Q: What does HSE06 hybrid DFT give for a thin (101)-oriented layer of Al3Fe2Mn (≈8-Å-thick layer, film plane {310} in the underlying cubic frame, outermost Al exchanged for Cd)?
A: The density of states within about 0.2 eV of the Fermi energy is 0.260 states/eV per atom, the spin polarisation in the vicinity of the Fermi level is -14.51 % and the highest spin magnetic moment among all atomic sites is 4.015 μ_B.

Task: estimate the DFT (PBEsol) result for a neutral vanadium antisite on the Si site (10-fold site) in orthorhombic WV2Si6 in #21 (36-atom host supercell, chemical potentials taken from the elemental phases).
Answer: defect formation enthalpy ΔHf 1.4 eV

Task: estimate the r²SCAN+D3(BJ) result for the (010) surface of SrV2O6 in C2/m (7.3 Å film).
Answer: electron affinity 3.6 eV

Task: estimate the r²SCAN+rVV10 result for a neutral Ge vacancy (site 5 of 5) in Sn4Ge5Si7 in P3m1 (48-atom cell) (remark: doubtful: the moment doesn't fit the electron count, so bands are partly filled on this k-mesh).
Answer: computed HOMO-LUMO gap 0.000 eV

Task: estimate the r²SCAN+SOC result for the point defect V_Se⁰ (next to 6 Ca) in tetragonal LaCa4Se5 in #139 (30-atom host supercell, chemical potentials taken from the elemental phases).
Answer: defect formation enthalpy ΔHf 5.2 eV

Task: estimate the DFT (PBEsol) result for the point defect V_Pt⁰ in cubic PtCo4Ti in #216 (24-atom host supercell, chemical potentials taken from the elemental phases) (remark: doubtful).
Answer: defect formation enthalpy ΔHf 3.3 eV

Q: What does DFT (PBEsol) give for half-Heusler BiPdHo?
A: The density of states within about 0.4 eV of the Fermi energy is 1.934 states/eV per atom, the spin polarisation in the vicinity of the Fermi level is -80.33 % and the highest spin magnetic moment among all atomic sites is 3.635 μ_B.

Q: What does MS-B86bl give for the point defect Ag_In in orthorhombic In2Au4Pd in #65 (1/8 substitution) (remark: doubtful: it includes the strain energy of another functional's geometry)?
A: The substitutional energy is 0.6 eV.

Q: What does PET-OMAD-S (machine-learned potential) give for Pb substituting for Tl in Sr2TlSbO6 in R-3 (1 in 4)?
A: The substitutional energy is -0.4 eV.

Q: What does HSE12s give for the tetragonal AgBa2O4(001) surface in #139 (6.4 Å thin film) (remark: doubtful: it includes the strain energy of another functional's geometry)?
A: The surface energy is 0.5 J m-2.

Q: What does MACE-MPA-0 (machine-learned potential) give for triclinic NiMnBa2As2N in #1?
A: The atomic volume is 22 Å³ per atom.

Task: estimate the RPA@r²SCAN result for rhombohedral W2NbB6 in #166.
Answer: formation energy referenced to the P6/mmm phases of NbB2 and WB2 -14.86 meV per atom